At the HSE06 hybrid DFT level, an N vacancy near the interface of a Si3N4 layer on the polar faces of GaN (5.1 Å inside the a-Si3N4 layer, measured from interface 1 with the Ga-face (0001) of GaN) (remark: one site in one model; the glass itself may hold the carrier; includes a wider rearrangement of the stack; its rebonding leaves an atom further out short of a bond; this method missed its lab check) shows an E_t − E_v (+3/+1), GaN of 0.99 eV.